## Mo diffusion along the symmetric tilt grain boundary of hcp Ru with boundary plane (11$\bar{2}$4) and tilt axis [1$\bar{1}$00]
r2SCAN results
remark: this method missed its lab check
activation energy Q for diffusion parallel to [1$\bar{1}$00], incl. any defect formation: 3.03 eV
activation energy Q for diffusion parallel to [22$\bar{4}$$\bar{3}$], incl. any defect formation: 2.93 eV
activation energy in the easiest direction minus the bulk value: -2.33 eV
effective boundary activation energy with segregation, Q$_{gb}$ + E$_{seg}$, minus the bulk activation energy (lowest-Q direction): -2.48 eV

## exit-channel complex of the gas-phase ligand exchange HfI$_{4}$ + Al(N(CH$_{3}$)$_{2}$)3 → Hf(N(CH$_{3}$)$_{2}$)I3 + Al(N(CH$_{3}$)$_{2}$)2I, singlet spin state
ωB97M-V//ωB97X-D3(BJ) results
remark: not checked against measurements
relative enthalpy ΔH at 298 K (isolated reactants taken as zero): -193.9 kJ/mol

## interstitially incorporated Li in amorphous WSi$_{2}$, largest-void insertion with ionic relaxation, mean of the per-site values
RPBE on r²SCAN geometries results
remark: the same calculation in r2SCAN missed its lab check; a learned potential made the glass; single hops understate the barrier to diffusion
energy barrier of the most facile single hop: 1.11 eV
solution energy at the easiest hop's saddle against bulk Li: 0.69 eV

## amorphous GaZnO_x (Ga/Zn = 2/1), Ga atom (with a share of the trapped electrons; neighbours O at 1.88, 1.90 and 1.93 Å; nearest metal Ga at 2.59 Å; 1.49 Å from the defect) at an O vacancy with one H 2.8 Å away (charge -1; as H on metal; the missing O was bonded to 2 Ga and 1 Zn; the metals nearest to the vacant site are Ga at 1.5 Å, Ga at 1.5 Å, Zn at 2.6 Å, Ga at 3.5 Å and Zn at 3.5 Å)
HSE06 on r²SCAN geometries results
remark: such values missed their lab check; a learned potential made the glass; metals trap two of the electrons
NQCC C_Q for Ga-71: -19.4 MHz
asymmetry η$_{Q}$ of the quadrupole coupling tensor: 0.53

## a-SiO$_{2}$ on a-InGaZnO$_{4}$, O atom (bonded to 1 Ga at 1.82 Å and 2 Zn at 2.00 to 2.05 Å; 2.6 Å from the defect's centre; 6.8 Å into the amorphous InGaZnO4 from the interface) at W on Ga's site with added H (charge +3; spin moment 1 μB; 6.8 Å into the amorphous InGaZnO4 from the interface) in a stack
PBEsol ΔSCF on HSE06 geometries results
remark: atoms' shifts narrowly missed their lab check; one small model of the interface; includes a wider rearrangement of the stack; an unsure alignment
initial-state contribution to the O 1s core-level shift relative to the mean line position inside defect-free amorphous InGaZnO$_{4}$: 0.75 eV
O 1s final-state shift, referenced to the mean peak position in the interior of the pristine amorphous InGaZnO$_{4}$: 0.06 eV

## pristine Cu(100), ordered monolayer of the phosphonic acid C11H26NO3P (R-PO(OH)2 → RPO3H* + ½ H2, R = 11-aminoundecyl), molecules packed at 3.94 per nm², 1 to a cell
rev-vdW-DF2 results
no. of gauche bonds in tails: 0 per cell
average number of molecule–surface bonds: 3 per molecule
average O–Cu bond length (molecule–surface): 2.12 Å

## near-interface Si dangling bond (three N neighbours) with an extra S, SiO$_{2}$ on Si$_{3}$N$_{4}$, z = 6.8 Å into amorphous Si$_{3}$N$_{4}$, with z = 0 at interface 1
HSE06 results
remark: one site in one model; the passivant also bonds to other atoms
total spin moment in charge state +1: 0.00 μB
distance from the S atom to its nearest bonded neighbor, N, in the +1 charge state: 1.677 Å
IAO partial charge on S (charge state +1): 0.19 e

## reactant complex (RC) of the protolysis IrF$_{6}$(g) + CH$_{3}$SH(g) → Ir(CH$_{3}$S)F$_{5}$(g) + HF(g), multiplicity = 4
ωB97X-D3(BJ) results
entropy relative to the separated reactants at 298 K and 1 bar: -124.8 J/(mol K)
F···S separation in the additional bonding contact between the reactants: 2.35 Å
Mayer bond order (MBO) of the additional F–S bond linking the reactants: 0.20
Σq_Hirshfeld (atoms of reactant 1): -0.55 e
N$_{α}$ − N$_{β}$ on the first reactant fragment: 2.14

## silicon carbodiimide nitride (Si$_{2}$CN$_{4}$) [No. 41], tantalum substitutional on carbon (Ta$_{C}$)
DD-RSH-CAM results
remark: the carriers may be the host's own; a charge may not be stable; a further charge may be stable; this method missed its lab check
lowest stable charge state q: -5 e

## In(CH$_{3}$)(NH$_{2}$)$_{2}$ + NH$_{3}$ → In(NH$_{2}$)$_{3}$ + CH$_{4}$ (gas-phase protonolysis)
transition-state theory with Eckart tunneling on PW6B95-D3(BJ)//ωB97X-D3(BJ) results
remark: the same calculation in ωB97M-V missed its lab check on rates
log10 of the bimolecular rate constant in cm³/(molecule·s) at 100 °C (high-pressure limit): -27.8
log10 of the bimolecular rate constant in cm³/(molecule·s) at 200 °C (high-pressure limit): -25.0
log10 of the bimolecular rate constant in cm³/(molecule·s) at 300 °C (high-pressure limit): -23.0
log10 of the bimolecular rate constant in cm³/(molecule·s) at 400 °C (high-pressure limit): -21.6

## short-circuited W(110)/wurtzite Al$_{0.75}$Y$_{0.25}$N(0001)/W(110) capacitor, 8 cation planes thick, ordered alloy with zigzag chains of the rarer cation, bcc W strained to fit the film, single domain, at the interface that the polarization points toward
r²SCAN+rVV10 results
remark: not checked against measurements; the electrode is strained by up to 5.4%; an interface reacted; the film reconstructed here
areal number density of film N to electrode W contacts: 5.4 per nm²
minimum N(film)–W(electrode) interatomic distance d$_{min}$: 2.08 Å
average N(film)–W(electrode) contact distance: 2.15 Å
areal number density of film Al to electrode W contacts: 20.1 per nm²
minimum Al(film)–W(electrode) interatomic distance d$_{min}$: 2.71 Å
average Al(film)–W(electrode) contact distance: 2.96 Å

## monoclinic hafnia, oxygen divacancy (V$_{O}$–V$_{O}$), first O site 4-coordinate by Hf, mean 2.20 Å, second O site 3-coordinate by Hf, mean 2.08 Å, spin-only moments 0 μB (charge +2) and 1 μB (charge +1), charge +2 in a higher-lying local minimum
DD-r²SCAN results
remark: the pair isn't bound at some charges; such values missed their lab check
vertical emission energy for recombination of a conduction band electron with the defect in charge state +2: 1.69 eV
vertical optical ionization energy, electron to the conduction band, initial charge state +1: 3.39 eV

## aqueous acid attack by H$_{3}$O⁺ on cluster-modeled SiGe (GeH(SiH$_{3}$)$_{2}$-OH) with hydrolytic Ge-O bond rupture, 3 added explicit waters, c(etchant) = 1 mol/L, along the associative path
PBE0-D3(BJ)/SMD//B3LYP-D4 results
remark: this method missed its lab check
Gibbs free energy barrier at 25 °C (largest rise from the reactants or any preceding minimum): 27.4 kJ/mol
log₁₀(k$_{TST}$/s⁻¹) per bond (25 °C, [etchant] = 1 M): 8.0

## In-Ga-Zn oxide (amorphous, 1:1:4 metal atomic ratio), O atom (bonded to 1 In and 3 Zn; 3.86 Å from the defect) at interstitial H (charge +1; as a hydroxyl; nearest metals Zn at 2.4 Å, Zn at 2.5 Å, Zn at 2.5 Å, Zn at 2.7 Å and In at 3.2 Å)
HSE06 on r²SCAN geometries results
remark: such values missed their lab check; a learned potential made the glass; the sign means little, as η is near 1
C_Q (e²qQ/h) of ¹⁷O: -1.15 MHz

## ordered Hf$_{0.5}$Zr$_{0.5}$O$_{2}$ [No. 7], oxygen-site vacancy neighboring a tungsten substitutional on hafnium (V$_{O}$–W$_{Hf}$), polar orthorhombic phase, Hf and Zr in alternate (001) planes, charge -1, spin 1/2, on the O site with 1 Hf and 2 Zr at a mean 2.11 Å, about C1 symmetry, nucleus: Zr with 6 O at 2.15 to 2.40 Å and 1 W at 2.81 Å, 2.81 Å from the atom with the most spin
DD-PBE0 on HSE06 geometries results
remark: not checked against measurements; this charge is never the stable one; the ground state is unsure
⁹¹Zr quadrupole coupling constant C$_{Q}$: -47.9 MHz

## unsupported 6-cation-layer ZrO$_{2}$ (111) slab cleaved from the monoclinic P21/c phase, bare, 1 La_Zr + 1 H_i per 49 Å² cell, dopants in the surface cation layer
one-shot HSE06 on r²SCAN+rVV10 orbitals and geometries results
remark: not checked against measurements
dissolution energy of hexagonal La$_{2}$O$_{3}$ together with H$_{2}$O (displaced host cations form monoclinic ZrO$_{2}$): -1.804 eV per La

## amorphous Ga-Zn oxide (Ga:Zn = 1:1), O atom (bonded to 2 Ga and 1 Zn; 3.28 Å from the defect) at an O vacancy with one H 2.2 Å away (charge -1; as H on metal; the missing O was bonded to 2 Ga and 2 Zn; the metals nearest to the vacant site are Ga at 1.4 Å, Ga at 1.6 Å, Zn at 2.1 Å, Zn at 2.6 Å and Zn at 2.7 Å)
r2SCAN results
remark: such values missed their lab check; a learned potential made the glass; metals trap two of the electrons
C_Q (e²qQ/h) of ¹⁷O: 4.99 MHz
asymmetry η$_{Q}$ of the quadrupole coupling tensor: 0.46

## N(CH$_{3}$)$_{2}$-precovered (3.7 nm⁻²), Si-terminated Mo$_{3}$Si(110) with adsorbed SiH$_{2}$Cl, surface cell area 1.35 nm²
optB88-vdW//rev-vdW-DF2 results
remark: the same calculation in rev-vdW-DF2 missed its lab check on clean surfaces; the layer rearranges into a higher form than its reference, and a lower one may exist; the search may have missed a lower arrangement of the layer
formation energy (gas-phase references: SiH$_{4}$, HCl, H$_{2}$): -1.74 eV
shift in adsorption energy vs. the clean surface (positive if weaker): 0.19 eV

## Ta$_{4}$N$_{5}$ [No. 87], zirconium substitutional on tantalum (Zr$_{Ta}$)
optB86b-vdW on r²SCAN geometries results
remark: not checked against measurements
solution energy of Zr relative to bulk Zr and bulk Ta: -1.19 eV

## H interstitial in amorphous In-Ti-O (In:Ti = 5:1), 155-atom supercell, sample 6
r2SCAN results
remark: a learned potential made the glass; the activation energy is too high, to judge by measurements on In-Ga-Zn oxides
activation energy for long-range migration out of the deepest trap site, charge +1: 1.41 eV

## otherwise clean Si$_{0.5}$Ge$_{0.5}$(001)-(2×1) coherently strained to Si (−2.0% strain), reaction SiHCl* → SiCl* + H* (decomposition of an adsorbed fragment; the group's H moves to a surface Si atom that is two bonds from its site) bridging the two atoms of one dimer (Si and Si), 2.36 nm² surface cell
transition-state theory on HSE06-D3(BJ)//r²SCAN+rVV10 results
remark: r2SCAN+rVV10 missed its lab check on barriers; one random arrangement of the alloy
decadic logarithm of the kinetic constant for passing over the barrier, k in s⁻¹, at 400 °C: 3.6
decadic logarithm of the kinetic constant for passing over the barrier, k in s⁻¹, at 600 °C: 5.8
decadic logarithm of the kinetic constant for passing over the barrier, k in s⁻¹, at 800 °C: 7.2
decadic logarithm of the kinetic constant for passing over the barrier, k in s⁻¹, at 1000 °C: 8.2

## MgZn7Se8 [F-43m], interstitial Mn, an ordered alloy, with the pure elements as reservoirs
rev-vdW-DF2 with HSE06 band edges results
remark: a lower state may be missing; not checked against measurements
formation energy ΔE$_{f}$ with the Fermi level at the center of the bandgap: 1.62 eV
thermodynamically stable charge state at E$_{F}$ = E$_{VBM}$ + E$_{g}$/2: 2 e

## product adduct in the gas-phase ligand-exchange reaction of TaH$_{3}$I$_{2}$ with SiH$_{4}$ to give TaH$_{4}$I and SiH$_{3}$I, singlet spin state
ωB97X-D3(BJ) results
entropy relative to the separated reactants at 298 K and 1 bar: -162.7 J/(mol K)
Ta···Si separation in the additional bonding contact between the reactants: 2.67 Å
Mayer bond order (MBO) of the additional Ta–Si bond linking the reactants: 0.42
Ta···H separation in the additional bonding contact between the reactants: 1.99 Å
Mayer bond order (MBO) of the additional Ta–H bond linking the reactants: 0.26
Σq_Hirshfeld (atoms of reactant 1): -0.07 e

## activated complex [Sc(N(CH$_{3}$)$_{2}$)3·Si$_{2}$H$_{6}$]‡ of the gas-phase silylation to Sc(N(CH$_{3}$)$_{2}$)2(SiH$_{3}$) + SiH$_{3}$N(CH$_{3}$)$_{2}$, 2-step reaction in the singlet state, step 1
ωB97X-D3(BJ) results
r_Si–N (bond formed during the reaction): 2.28 Å
MBO of the Si–N bond that forms in the reaction: 0.33